Simulation summary

## chalcopyrite-type zinc silicon phosphide(110) surface, 9.5 Å thin film
SevenNet-0 (machine-learned potential) results
surface energy: 0.6 J/m2

## LaGeSi(100) surface in No. 119, 6.4 Å thin film
PBE results
surface energy: 0.9 J/m2

## InAlPSb in R3m, (11-20) surface, 8.5 Å film
PBEsol+D3(BJ) results
remark: doubtful: it includes the strain energy of another functional's geometry
surface energy: 0.9 J/m2

## ordered Hf₀.₅Ti₀.₅O₂(110) surface in No. 109, 9.4 Å thin film
MACE-MPA-0 (machine-learned potential) results
surface energy: 0.8 J/m2

## pyrite-type gold diantimonide(001) surface, 10.2 Å thin film
revPBE results
remark: doubtful: it includes the strain energy of another functional's geometry
surface energy: 0.3 J/m2

## Li4GeSiS6 in Cm, (010) surface, 17.7 Å film
PBEsol results
remark: doubtful: it includes the strain energy of another functional's geometry
surface energy: 0.3 J/m2

## ordered SnSe₀.₅Te₀.₅(11-20) surface in No. 166, 6.5 Å thin film
revPBE results
remark: doubtful: it includes the strain energy of another functional's geometry
surface energy: 0.3 J/m2

## IrPtSi2 in P21/m, (010) surface, 7.1 Å film
MACE-MPA-0 (machine-learned potential) results
surface energy: 1.8 J/m2

## Cr₂TiS₄(001) surface in No. 12, 5.3 Å thin film
AM05 results
remark: doubtful: it includes the strain energy of another functional's geometry
surface energy: 0.4 J/m2

## corundum-type indium oxide(0001) surface, 12.1 Å thin film
MACE-MPA-0 (machine-learned potential) results
surface energy: 1.1 J/m2

## B1 zirconium nitride(001) surface, 15.9 Å thin film
PET-OMat-S (machine-learned potential) results
surface energy: 1.2 J/m2

## chalcopyrite magnesium silicon phosphide(110) surface, 4.1 Å thin film
LDA results
remark: doubtful: it includes the strain energy of another functional's geometry
surface energy: 0.9 J/m2

## InAlO3 in Cc, (010) surface, 9.2 Å film
SevenNet-l3i5 (machine-learned potential) results
surface energy: 1.2 J/m2

## rutile-type zirconia(100) surface in No. 136, 9.7 Å thin film
PBEsol results
surface energy: 1.2 J/m2
expt.: ZrO2 (amorphous): mean surface energy 0.7 J/m² (surface enthalpy, derived from calorimetric data)

## In (indium) in No. 229, (111) surface plane, 8.6 Å thin film
PBEsol results
surface energy: 0.5 J/m2
expt.: In (I4/mmm): mean surface energy 0.63 J/m² (generally measured just below the melting point)

## GaB2N3 in Imm2, (100) surface, 5.4 Å film
rSCAN results
remark: doubtful: it includes the strain energy of another functional's geometry
surface energy: 1.7 J/m2